First-principles data

formula & system & functional & remark & binding energy E$_{b}$ vs. F_i located 5.3 Å into the Si (E$_{F}$ at the Si CBM, positive = bound) [eV] \\
\hline
a regular Si-Si bond with added F near the interface of Si4O5N2 on Si(001) & 1.0 Å into the Si from interface 1 & HSE06 & one site in one model; the defect moves or rebonds away from this site; not checked against measurements & 1.24 \\